Calculations on cubic CuIrSc₂ [Fm-3m, #225] ((110) biaxial strain, ε = +1.6%) with HSE06 yield a volume of 17.1 Å³ per atom.
Calculations on Cd2SSe [I41/amd] (at 2 GPa) with optB88-vdW yield an electronic density of states near the Fermi level (within about 0.2 eV) of 0.232 states/eV per atom.
Calculations on rhombohedral AlB₂LaO₆ [R-3, #148] with r²SCAN (remark: doubtful) yield an average electron effective mass of 3.75 m_0.
Calculations on tetragonal PdPtTi₄ [P4/mmm, #123] with AM05 yield a calculated electronic band gap of 0.00 eV.